First-principles data

With rev-vdW-DF2, we obtain for ordered Hf0.25Ti0.75Si0.75Ge0.25 [Pm] a density of states within about 0.2 eV of the Fermi level of 0.307 states/eV per atom.
Calculations on ordered W0.5Mo0.5N [P63/mmc] with PBE yield a density of states within about 0.2 eV of the Fermi level of 0.359 states/eV per atom.
With r2SCAN, we obtain for α-elemental tantalum a density of states within about 0.2 eV of the Fermi level of 1.267 states/eV per atom and a mean Fermi velocity of 6.118 10⁵ m/s.
Calculations on La2MnFeO6 [R-3] with PBE (remark: not the ground state) yield a density of states within about 0.2 eV of the Fermi level of 0.291 states/eV per atom, a spin polarisation near the Fermi level of -99.84 % and a largest spin moment on one atom of 3.540 μB.
With WC, we obtain for ordered TaSi0.5Ge0.5 [Pmm2] (+1.5% [010] uniaxial strain, lateral dimensions fixed) a density of states within about 0.2 eV of the Fermi level of 0.361 states/eV per atom and a mean Fermi velocity of 6.993 10⁵ m/s.
With PBEsol, we obtain for Sc4CdPb [P-6m2] (+1% uniaxial strain along [1-100]) a density of states within about 0.2 eV of the Fermi level of 1.389 states/eV per atom, an energy relative to the unstrained cell of 0.437 meV/atom and a uniaxial stress, positive in tension of 0.741 GPa.
With revTPSS, we obtain for TaWSe2Te2 [P-6m2] a density of states within about 0.2 eV of the Fermi level of 0.560 states/eV per atom.
Calculations on Pb4C3Ge [P-4m2] (under 6 GPa pressure) with rSCAN yield a density of states within about 0.2 eV of the Fermi level of 0.183 states/eV per atom.
Calculations on Ag5CuSn2 [Pmm2] (+1% uniaxial strain along [010], other dimensions held) with r2SCAN+D3(BJ) yield a density of states within about 0.2 eV of the Fermi level of 0.262 states/eV per atom.
With LDA, we obtain for fcc iridium [Fm-3m] (under biaxial strain of -0.75% in the (111) plane) a density of states within about 0.2 eV of the Fermi level of 0.868 states/eV per atom, a mean Fermi velocity of 8.258 10⁵ m/s, an energy relative to the unstrained cell of 4.452 meV/atom and a mean in-plane stress, positive in tension of -6.850 GPa.
With PBEsol+SOC, we obtain for Mg4Ag3Au [Im-3m] (under biaxial strain of -2.25% in the (001) plane) a density of states within about 0.2 eV of the Fermi level of 0.285 states/eV per atom.
With WC, we obtain for ordered Hf0.75Ti0.25C [Cmmm] (shear strain of +3% between the [010] and [100] directions) a density of states within about 0.2 eV of the Fermi level of 0.148 states/eV per atom.
Calculations on VW3CN3 [P3m1] (on the lattice of NbW3CN3) with PBEsol yield a density of states within about 0.2 eV of the Fermi level of 0.465 states/eV per atom.
With LDA, we obtain for ordered Zr0.5Ti0.5MoSi2 [Pmm2] (-1% uniaxial strain parallel to [001]) a density of states within about 0.2 eV of the Fermi level of 0.599 states/eV per atom.
With PBEsol, we obtain for Pt5TlSi [P4/mmm] (under biaxial strain of +0.75% in the (001) plane) a density of states within about 0.2 eV of the Fermi level of 0.493 states/eV per atom, an energy relative to the unstrained cell of 1.803 meV/atom and a mean in-plane stress, positive in tension of 2.293 GPa.
Calculations on Ga2NP [R3m] (at the lattice parameters of Al2NP) with LDA yield a density of states within about 0.2 eV of the Fermi level of 0.077 states/eV per atom.
With PBEsol, we obtain for NbSnS4 [Cmmm] a density of states within about 0.2 eV of the Fermi level of 0.327 states/eV per atom.
Calculations on LaOs3Sn2 [P6/mmm] with r2SCAN+rVV10 yield a density of states within about 0.2 eV of the Fermi level of 1.012 states/eV per atom.
With PBEsol, we obtain for TaNbCN [Pmm2] a density of states within about 0.2 eV of the Fermi level of 0.507 states/eV per atom.
With optB88-vdW, we obtain for TiPd [R-3m] (remark: doubtful) a density of states within about 0.2 eV of the Fermi level of 1.302 states/eV per atom.
Calculations on Pd8PI [P-4] with LDA yield a density of states within about 0.2 eV of the Fermi level of 0.481 states/eV per atom.
Calculations on TiNbO4 [P-4m2] with r2SCAN yield a density of states within about 0.2 eV of the Fermi level of 0.554 states/eV per atom, a spin polarisation near the Fermi level of 97.70 % and a largest spin moment on one atom of 0.536 μB.
Calculations on fluorite-type cobalt disilicide [Fm-3m] with WC yield a density of states within about 0.2 eV of the Fermi level of 0.344 states/eV per atom and a mean Fermi velocity of 7.472 10⁵ m/s.
With PBE, we obtain for Cd2AsBr [P-6m2] a density of states within about 0.2 eV of the Fermi level of 0.239 states/eV per atom and a mean Fermi velocity of 4.197 10⁵ m/s.
With PBEsol, we obtain for CsCl-type TlY a density of states within about 0.2 eV of the Fermi level of 0.692 states/eV per atom, a mean Fermi velocity of 3.659 10⁵ m/s, a Drude plasma energy (mean over directions) of 3.989 eV and a resistivity times mean free path, ρλ (mean over directions) of 20.31 10⁻¹⁶ Ω m².
With LDA, we obtain for InAlO3 [Pm-3m] a density of states within about 0.2 eV of the Fermi level of 0.256 states/eV per atom, a shear modulus (Hill average) of 97.96 GPa, a Young's modulus (Hill average) of 253.2 GPa, an elastic constant C11 of 313.9 GPa, an elastic constant C12 of 148.1 GPa and an elastic constant C44 of 109.5 GPa.
Calculations on B2 CuZr (+0.5% uniaxial strain parallel to [110]) with LAK yield a density of states within about 0.2 eV of the Fermi level of 1.462 states/eV per atom and a mean Fermi velocity of 2.733 10⁵ m/s.
With optB88-vdW, we obtain for Ir2Cu [Fm-3m] (at 20 GPa) a density of states within about 0.2 eV of the Fermi level of 1.384 states/eV per atom and a mean Fermi velocity of 3.753 10⁵ m/s.
With AM05, we obtain for TlMnLaMoO6 [F-43m] a density of states within about 0.2 eV of the Fermi level of 0.357 states/eV per atom, a spin polarisation near the Fermi level of 3.67 % and a largest spin moment on one atom of 3.604 μB.
Calculations on ZrNbN2 [P4/mmm] with LDA yield a density of states within about 0.2 eV of the Fermi level of 0.444 states/eV per atom.
Calculations on rock-salt SiC [Fm-3m] (+1% biaxial strain in the (001) plane) with PBE yield a density of states within about 0.2 eV of the Fermi level of 0.149 states/eV per atom, an energy relative to the unstrained cell of 1.982 meV/atom and a mean in-plane stress, positive in tension of 3.819 GPa.
With PBE, we obtain for A15 Ti3Ir (under biaxial strain of -3% in the (111) plane, other dimensions fixed) a density of states within about 0.2 eV of the Fermi level of 1.269 states/eV per atom, an energy relative to the unstrained cell of 35.03 meV/atom and a mean in-plane stress, positive in tension of -12.29 GPa.